Calculated properties

crystal	symmetry	system	theory	remark	result
GaCo₃C	Pm3̄m	-	r2SCAN	-	shear modulus 110 GPa; E 282 GPa
Nd₅AsS₄	I4/m	-	RPBE	-	N adsorption energy (RPBE) 0.88 eV
U(C₂O₄)₂·2H₂O(011) slab	C2/c	-	r²SCAN+rVV10	-	surface energy σ 0.52 J/m²
C5A3 (Al₆Ca₅O₁₄)	-	(110) slab	r2SCAN	-	surface energy σ 1.29 J/m²
MoFeCa₂O₆	P2₁/c	-	r2SCAN	-	shear modulus 83 GPa; E 215 GPa
Ti₄Y₃ErSi₂O₁₈	P2₁	-	HSE06	4f levels left out	calculated direct band gap 5.08 eV; calculated band gap with SOC 5.08 eV
Hf₄PdCa₂₃O₃₂	Cmmm	-	HSE06	-	calculated band gap 3.13 eV
Sn₂RbCsO₃	R3̄m	-	HSE06+D3	-	net spin moment 0.00 μ_B/atom
Ca4PtCu3	Pmm2	(001) surface	r2SCAN	on the first side of (001), nearest to Cu	dissociation barrier of adsorbed CO₂ (r2SCAN) 1.08 eV; E_FS(CO₂ dissociation, adjacent fragments, r²SCAN) -2.03 eV; CO₂ dissociation TS energy (r2SCAN) -1.30 eV
Mg₁₇Ba₂	R3̄m	-	r2SCAN	-	volume per atom 26.6 A^3/atom
Ni15Ti4O24	P-3m1	-	r2SCAN	-	net spin moment 0.37 μ_B/atom
Be₇Cd₂₄BiSe₃₂	P4̄3m	-	PBEsol	-	mass density 5.59 g/cc; formation energy with respect to competing phases 59 meV atom⁻¹; N(E_F) 0.10 per eV per atom
SiAs4Te8	F-43m	(311) surface	r²SCAN+rVV10	-	surface energy σ 0.30 J/m²
Ta₅N₆	P6₃/mcm	-	r2SCAN	-	mass density 13.53 g/cc; formation energy with respect to competing phases 18 meV atom⁻¹; cohesive energy E_c 7.54 eV per atom; N(E_F) 0.35 per eV per atom
MoHfO₄	Cmmm	-	r2SCAN	-	enthalpy of formation -2.83 eV per atom
FeNb₄Si	P4/mcc	-	r2SCAN	-	net spin moment 0.00 μ_B/atom
HfMgO₃	R3c	-	HSE06	-	calculated band gap 6.99 eV
antiperovskite AlCe₃C	-	-	r2SCAN	-	net spin moment 0.49 μ_B/atom
Zr5O2	C2/c	-	r2SCAN	-	elongation of the equilibrium morphology 1.06; flatness of the equilibrium crystal shape 1.03; surface area fraction of the dominant form on the equilibrium crystal shape 23 %; average surface energy γ_avg of the Wulff particle 1.816 J/m²; 5 nm particle formation energy -1.468 eV per atom; Wadell sphericity of the Wulff polyhedron 0.95
Ga₆Ni₆Li(112̄2) slab	P6/mmm	no spin	r2SCAN	-	work function φ 4.15 eV
InGd₃O₆	Ia3̄	-	r2SCAN	-	bulk elastic modulus 144 GPa
Al₂Hf₃N	P4₁32	-	r2SCAN	-	mass density 10.35 g/cc; formation energy with respect to competing phases 59 meV atom⁻¹; cohesive energy E_c 6.09 eV per atom; N(E_F) 0.57 per eV per atom
Co₂BaGe₂	I4/mmm	-	r2SCAN	-	net spin moment 0.00 μ_B/atom
TiCa₁₁Sr₄O₁₆(301) slab	I4/mmm	-	r2SCAN	may be polar	surface energy σ 0.83 J/m²